Al4GaPAs4 (space group R3m)
functional: GFN1-xTB (tight binding)
elastic constant C44: 25.73 GPa
Poisson's ratio (Hill): 0.302
Vickers hardness (empirical model): 4.532 GPa
longitudinal acoustic velocity (polycrystalline average): 5.245 km/s
transverse elastic wave velocity in the polycrystal: 2.793 km/s
θD from elastic constants: 331.9 K

Sc3ZrAs2 (space group P-4m2)
functional: PET-MAD-S 1.6 (machine-learned potential)
elastic constant C44: 44.73 GPa
Poisson's ratio (Hill): 0.268
longitudinal acoustic velocity (polycrystalline average): 5.261 km/s
transverse elastic wave velocity in the polycrystal: 2.961 km/s
θD from elastic constants: 361.1 K

ordered Mg1.5Hg0.5MnSe3 (space group P3m1)
functional: DFT (PBEsol)
remark: not the ground state
elastic constant C44: 12.03 GPa
largest atomic spin magnetic moment: 4.335 μB
Poisson's ratio (Hill): 0.380
longitudinal acoustic velocity (polycrystalline average): 3.877 km/s
transverse elastic wave velocity in the polycrystal: 1.708 km/s
θD from elastic constants: 193.7 K

ordered CdS0.2Se0.2Te0.6 (space group R3m)
functional: PET-MAD-S 1.6 (machine-learned potential)
elastic constant C44: 12.14 GPa
Poisson's ratio (Hill): 0.351
longitudinal acoustic velocity (polycrystalline average): 3.331 km/s
transverse elastic wave velocity in the polycrystal: 1.596 km/s
θD from elastic constants: 168.6 K